{"formula": "4H-carborundum", "case": "Be dopant on a C site (Be_C), C(k) site, total magnetization 1 μ_B (q = +3) and 0 μ_B (q = +2)", "xc": "HISS", "remark": "it has rearranged away from the named sites; a lower electronic state was found; such values missed their lab check", "vertical emission energy for radiative capture of an electron by the defect in charge state +3 [eV]": 1.72, "optical ionization energy (vertical) for electron detrapping from charge +2 [eV]": 3.32, "vertical transition energy for radiative hole capture, initial charge state +2 [eV]": 0.36, "vertical photoionization energy for hole emission from charge state +3 [eV]": 1.96}
{"formula": "beta-trisilicon tetranitride", "case": "Si–H defect pair (Si_N–H_i), charge -1, spin 1/2, on the N site with 3 Si at a mean 1.74 Å, about C1 symmetry, nucleus: N with 3 Si at 1.72 to 1.77 Å, 3.63 Å from the atom with the most spin", "xc": "HSE06", "remark": "this charge is never the stable one", "isotropic part of the nitrogen-14 hyperfine tensor [MHz]": 12.7, "nitrogen-14 anisotropic hyperfine parameter (A∥ − a)/2 [MHz]": 1.36, "¹⁴N NQCC [MHz]": -2.23, "η_Q": 0.11, "spin-up minus spin-down electron count in the atom's Voronoi cell [electrons]": 0.032, "PAW-sphere s spin population of the atom [electrons]": 0.004}
{"formula": "neutral Mg atom interacting with a neutral Nb atom in vacuum", "case": "lowest state found, E(AB) − E(A) − E(B)", "xc": "scalar-relativistic Hartree-Fock", "remark": "not checked against measurements", "interatomic potential at 0.5 Å [eV]": 1002.8, "interatomic potential at 0.6 Å [eV]": 556.4, "interatomic potential at 0.7 Å [eV]": 331.8, "interatomic potential at 0.8 Å [eV]": 213.8, "interatomic potential at 0.9 Å [eV]": 146.2, "interatomic potential at 1 Å [eV]": 100.6}
{"formula": "single K atom on Se-deficient freestanding monolayer GaSe, one Se atom removed from the top surface", "xc": "rev-vdW-DF2 on r2SCAN+rVV10 geometries", "remark": "the same calculation in r2SCAN+rVV10 missed its lab check; may not be converged", "E_TS (through-sheet penetration, free atom = 0) [eV]": 1.14, "energy at the through-sheet saddle point with respect to an adatom on the defect-free sheet [eV]": 2.40}
{"formula": "amorphous InGaZnO4 (cooled at 270 K/ps)", "case": "O atom (bonded to 1 In and 2 Ga; 3.30 Å from the defect) at an O vacancy holding two H (charge +2; as one H on metal and a hydroxyl; the missing O was bonded to 2 In and 2 Ga; nearest metals Ga at 1.8 Å, In at 2.0 Å, Ga at 2.4 Å, In at 2.6 Å and In at 3.7 Å)", "xc": "r2SCAN", "remark": "such values missed their lab check; a learned potential made the glass", "¹⁷O C_Q [MHz]": 5.66, "asymmetry parameter η of the electric field gradient tensor": 0.20}
{"formula": "clean Si-Co-Si trilayer-terminated CoSi2(111)", "case": "C atom (bonded to H and 2 C; one of 5 alike) of intact adsorbed MgCp2, adsorbed at an areal density of 0.91/nm²", "xc": "r2SCAN on r2SCAN+rVV10 geometries", "remark": "partly dissociated, with a bond stretched by over 18%", "Q_Bader of C (ground state) [e]": -0.14, "net Bader charge of the core-ionized carbon atom, core-hole charge included [e]": -1.26, "increase in the adsorbate's Bader electron population with the core hole (an overestimate of the charge transfer)": 0.70, "difference between the highest and lowest initial-state C 1s shifts of like atoms [eV]": 0.51}
{"formula": "water-solvated Si(OH)3-SnH3", "case": "unreacted, with the bond to be attacked shown as a dash", "xc": "B3LYP-D4/C-PCM", "distance between the central Si and the leaving Sn [Å]": 2.579}
{"formula": "germanium (Ge)", "case": "substitutional Se atom (Se_Ge), spin magnetic moments of 0 and 1 μB in charge states +2 and +1, respectively", "xc": "HSE06", "remark": "such values missed their lab check", "emission linewidth at 0 K for electron capture by the +2 charge state [eV]": 0.05, "FWHM at 0 K of the luminescence from hole capture by a centre of charge +1 [eV]": 0.05}